First-principles data

r2SCAN gives Al substituting for Si (next to 4 C) in SiC in Pmma (1 in 16) a density of states N(E) averaged over approximately EF ± 0.4 eV of 0.094 states/eV per atom. PBE gives NaLiTaNbO6 in R3 a ⟨ε∞⟩ of 3.990, a direction-averaged n(0) of 1.997 and an extraordinary minus ordinary refractive index of -0.406. LDA gives ordered Cd₀.₂₅Zn₀.₇₅O in Amm2 a ΔEf of -1.44 eV/atom. PW91 gives the (100) surface of ordered Hf₀.₅Ti₀.₅O₂ in P2₁ (d_slab = 14.6 Å) (remark: doubtful: it includes the strain energy of another functional's geometry) a surface energy of 1.27 J/m². PBE gives Sb on the Si site (Sb(Si)) in Ge₁₁Si in P3m1 (1/4 substitution) an a of 4.083 Å, a cell length c of 20.01 Å, an average distance from the dopant site to its 4 nearest neighbors of 2.686 Å and a lattice volume change on a per-atom basis of 1.696 %. In experiments on YNbO4 (M fergusonite (monoclinic), C2/c), the highest zone-centre phonon is 832 cm⁻¹ (Raman-active modes only, Raman spectroscopy). SevenNet-l3i5 (machine-learned potential) gives yttrium niobate in P2/c (remark: without LO-TO splitting) a highest-frequency Γ mode without LO–TO splitting of 772 1/cm. SCAN predicts that the (110) surface of AlSb in F-43m (4.4 Å film) (remark: doubtful: it includes the strain energy of another functional's geometry) has a surface energy of 0.57 J/m². PET-OMat-S+D3(BJ) (machine-learned potential) predicts that the (112̄0) surface of ordered In₀.₆Ga₀.₄As₀.₆Sb₀.₄ in R3m (d_slab = 4.4 Å) has a surface energy of 0.52 J/m².